{"compound": "Sr₃Ga₄Al₂", "space_group": "#12", "method": "r2SCAN meta-GGA", "Ga–Ga nearest-neighbor distance [angstrom]": 2.62, "minimum Ga–Al interatomic distance [angstrom]": 2.64, "minimum Sr–Ga interatomic distance [angstrom]": 3.19}
{"compound": "La₂Pt₆ZnB", "space_group": "#166", "method": "r2SCAN meta-GGA", "minimum Pt–B interatomic distance [angstrom]": 2.11, "minimum Pt–Zn interatomic distance [angstrom]": 2.58, "minimum La–Pt interatomic distance [angstrom]": 3.05}
{"compound": "YPd₂ZnGa₂", "space_group": "#164", "method": "r2SCAN meta-GGA", "minimum Pd–Ga interatomic distance [angstrom]": 2.52, "minimum Pd–Zn interatomic distance [angstrom]": 2.67, "minimum Y–Ga interatomic distance [angstrom]": 3.03}
{"compound": "Ta₄Nb₅W", "space_group": "#123", "method": "r2SCAN meta-GGA", "minimum Nb–W interatomic distance [angstrom]": 2.81, "minimum Ta–Nb interatomic distance [angstrom]": 2.85}
{"compound": "CaYRhGe₂", "space_group": "#12", "method": "r2SCAN meta-GGA", "minimum Rh–Ge interatomic distance [angstrom]": 2.47, "Ge–Ge nearest-neighbor distance [angstrom]": 2.58, "minimum Y–Ge interatomic distance [angstrom]": 3.01, "minimum Ca–Ge interatomic distance [angstrom]": 3.03}
{"compound": "Sn₂OF₂", "space_group": "#11", "method": "r2SCAN+rVV10", "minimum Sn–F interatomic distance [angstrom]": 2.03, "minimum Sn–O interatomic distance [angstrom]": 2.12}
{"compound": "LaSc2O2N", "space_group": "P-3m1", "method": "r2SCAN meta-GGA", "minimum Sc–O interatomic distance [angstrom]": 2.19, "minimum Sc–N interatomic distance [angstrom]": 2.26, "minimum La–O interatomic distance [angstrom]": 2.63}
{"compound": "AcCrPuO₆", "space_group": "#163", "method": "r2SCAN+U", "minimum Cr–O interatomic distance [angstrom]": 1.98, "minimum Pu–O interatomic distance [angstrom]": 2.08, "minimum Ac–O interatomic distance [angstrom]": 2.53}
{"compound": "MnH₂P₃O₁₀·2H₂O", "space_group": "#13", "method": "r2SCAN+U+rVV10", "minimum H–O interatomic distance [angstrom]": 0.97, "minimum P–O interatomic distance [angstrom]": 1.49, "minimum Mn–O interatomic distance [angstrom]": 1.91}
{"compound": "CeAcBeN₃", "space_group": "#11", "method": "r2SCAN meta-GGA", "minimum Be–N interatomic distance [angstrom]": 1.68, "minimum Ce–N interatomic distance [angstrom]": 2.34, "minimum Ac–N interatomic distance [angstrom]": 2.64}
{"compound": "Sr₆PdCu", "space_group": "#148", "method": "r2SCAN meta-GGA", "minimum Sr–Pd interatomic distance [angstrom]": 3.04, "minimum Sr–Cu interatomic distance [angstrom]": 3.09}
{"compound": "FeCrO2F2", "space_group": "Pmm2", "method": "r2SCAN+U+rVV10", "minimum Cr–F interatomic distance [angstrom]": 1.95, "minimum Fe–F interatomic distance [angstrom]": 1.96, "minimum Cr–O interatomic distance [angstrom]": 1.97, "minimum Fe–O interatomic distance [angstrom]": 1.99}
{"compound": "Na₄ReO₅", "space_group": "#2", "method": "r2SCAN meta-GGA", "minimum Re–O interatomic distance [angstrom]": 1.86, "minimum Na–O interatomic distance [angstrom]": 2.25}
{"compound": "La2GeS5", "space_group": "P21/c", "method": "r2SCAN+rVV10", "minimum Ge–S interatomic distance [angstrom]": 2.18, "minimum La–S interatomic distance [angstrom]": 2.81}
{"compound": "FrUZrTe₅", "space_group": "#51", "method": "r2SCAN+rVV10", "minimum Zr–Te interatomic distance [angstrom]": 2.89, "minimum U–Te interatomic distance [angstrom]": 3.13, "minimum Fr–Te interatomic distance [angstrom]": 3.94}
{"compound": "Y5InAl2", "space_group": "I4/mcm", "method": "r2SCAN meta-GGA", "Al–Al nearest-neighbor distance [angstrom]": 2.71, "minimum Y–Al interatomic distance [angstrom]": 3.11, "minimum Y–In interatomic distance [angstrom]": 3.30}
{"compound": "V₂OF₇", "space_group": "#8", "method": "r2SCAN+U+rVV10", "minimum V–O interatomic distance [angstrom]": 1.56, "minimum V–F interatomic distance [angstrom]": 1.71}
{"compound": "NbMo₄Cr", "space_group": "#123", "method": "r2SCAN meta-GGA", "minimum Mo–Cr interatomic distance [angstrom]": 2.68, "Mo–Mo nearest-neighbor distance [angstrom]": 2.70, "minimum Nb–Mo interatomic distance [angstrom]": 2.77}
{"compound": "CaCuSi4O10", "space_group": "P4/ncc", "method": "r2SCAN+U", "minimum Si–O interatomic distance [angstrom]": 1.59, "minimum Cu–O interatomic distance [angstrom]": 1.93, "minimum Ca–O interatomic distance [angstrom]": 2.36}
{"compound": "LaY₃Al₈", "space_group": "#160", "method": "r2SCAN meta-GGA", "Al–Al nearest-neighbor distance [angstrom]": 2.77, "minimum Y–Al interatomic distance [angstrom]": 3.25, "minimum La–Al interatomic distance [angstrom]": 3.29}
{"compound": "TbZn₂PN₄", "space_group": "#121", "method": "r2SCAN meta-GGA", "minimum P–N interatomic distance [angstrom]": 1.65, "minimum Zn–N interatomic distance [angstrom]": 2.03, "minimum Tb–N interatomic distance [angstrom]": 2.40}
{"compound": "Cs₂AgCrCl₆", "space_group": "#225", "method": "r2SCAN+U+rVV10", "minimum Cr–Cl interatomic distance [angstrom]": 2.38, "minimum Ag–Cl interatomic distance [angstrom]": 2.70, "minimum Cs–Cl interatomic distance [angstrom]": 3.59}
{"compound": "Zr₄MoPt", "space_group": "#216", "method": "r2SCAN meta-GGA", "minimum Zr–Pt interatomic distance [angstrom]": 2.69, "minimum Zr–Mo interatomic distance [angstrom]": 2.97}
{"compound": "ScFeSi₂", "space_group": "#64", "method": "r2SCAN meta-GGA", "minimum Fe–Si interatomic distance [angstrom]": 2.30, "Si–Si nearest-neighbor distance [angstrom]": 2.35, "minimum Sc–Si interatomic distance [angstrom]": 2.72}
{"compound": "Rb₆AlP₃", "space_group": "#11", "method": "r2SCAN+rVV10", "minimum Al–P interatomic distance [angstrom]": 2.32, "Rb–Rb nearest-neighbor distance [angstrom]": 3.33, "minimum Rb–P interatomic distance [angstrom]": 3.39}
{"compound": "Ca₆In₂NF", "space_group": "#225", "method": "r2SCAN meta-GGA", "minimum Ca–N interatomic distance [angstrom]": 2.37, "minimum Ca–F interatomic distance [angstrom]": 2.57, "minimum Ca–In interatomic distance [angstrom]": 3.50}
{"compound": "CaRu₂PN", "space_group": "#63", "method": "r2SCAN meta-GGA", "minimum Ru–N interatomic distance [angstrom]": 1.87, "minimum Ru–P interatomic distance [angstrom]": 2.41, "minimum Ca–N interatomic distance [angstrom]": 2.57}
{"compound": "Ca₂Ir", "space_group": "#12", "method": "r2SCAN meta-GGA", "Ir–Ir nearest-neighbor distance [angstrom]": 2.53, "minimum Ca–Ir interatomic distance [angstrom]": 2.96}
{"compound": "RbLu₅Te₈", "space_group": "#12", "method": "r2SCAN+rVV10", "minimum Lu–Te interatomic distance [angstrom]": 2.95, "minimum Rb–Te interatomic distance [angstrom]": 3.93}
{"compound": "Cu₈Zn", "space_group": "#139", "method": "r2SCAN meta-GGA", "Cu–Cu nearest-neighbor distance [angstrom]": 2.52, "minimum Cu–Zn interatomic distance [angstrom]": 2.55}
{"compound": "La₂Cu₅Ga", "space_group": "#63", "method": "r2SCAN meta-GGA", "Cu–Cu nearest-neighbor distance [angstrom]": 2.42, "minimum Cu–Ga interatomic distance [angstrom]": 2.50, "minimum La–Cu interatomic distance [angstrom]": 2.94}
{"compound": "C₁₂H₁₀O₂S₂", "space_group": "#14", "method": "r2SCAN+rVV10", "minimum C–H interatomic distance [angstrom]": 1.08, "minimum C–O interatomic distance [angstrom]": 1.23, "C–C nearest-neighbor distance [angstrom]": 1.38, "minimum C–S interatomic distance [angstrom]": 1.70}